When wurtzite AlN:Zr with 12.5% cation-site substitution and 4.17% of cation sites vacant for charge compensation (stress-free, one quasi-random Al40Zr6N48 cell, single domain) is calculated with DFT (r2SCAN) (remark: not checked against measurements), the piezoelectric tensor element e33 is 2.24 C/m², the piezoelectric tensor element e31 is -0.55 C/m², the piezoelectric tensor element e15 is -0.25 C/m² and the effective thin-film piezoelectric coefficient e31,f is -1.45 C/m². When anatase TiO2 with 2 Sr for Ti and 2 O vacancies in 8 formula units (lowest arrangement found, stress-free, space group P-1, the ideal anatase cell's axes a ≤ b, single domain at 0 K and fixed strain) is calculated with DFT (PBEsol) (remark: the same calculation in r2SCAN+rVV10 missed its lab check; the anatase cell is probably only metastable; the anatase cell is partly reconstructed), the average static dielectric constant is 14.6, the static relative permittivity along the a axis is 15.1, the static dielectric tensor component ε_bb is 11.9 and the ε_c(0) is 16.8. When a Zn atom (bonded to 4 O at 1.98 to 2.08 Å) in amorphous In-Ga-Zn-O (In:Ga:Zn = 1:3:6) (defect-free, quenched sample 3) is calculated with HSE06 on r2SCAN geometries (remark: such values missed their lab check; a learned potential made the glass), the ⁶⁷Zn NMR quadrupolar coupling parameter C_Q is -19.0 MHz. We ran transition-state theory on r2SCAN+rVV10 on the reaction AlCl3 → AlCl2* + Cl* at a full inhibitor layer of (dimethylamino)trimethylsilane (bound by SiMe3(NMe2) → SiC5H14N* + ½ H2; 2.0 per nm²) on bare W(110) (1.48 nm² cell, gas at 10 Pa) (remark: not checked against measurements; from a constrained structure, not a true saddle; the inhibitors move aside, over an unknown barrier; the top may be a constrained point on the way into the layer; with estimated vibrations) and found that its Arrhenius activation energy at 250 °C, relative to the adsorbed state is 0.78 eV, its lg(A/s⁻¹) for the forward reaction of the adsorbed reactant, T = 250 °C is 12.7, its log10 of the rate constant from the adsorbed state in s⁻¹ at 250 °C is 5.2 and its log10 of the reaction probability per impingement at T = 250 °C is 0.0.